DFT results

Compound & Space group & Functional & Magnetic moment [μB per atom] \\
\hline
Ir$_{3}$Co & I4/mmm, #139 & PBEsol & 0.31 \\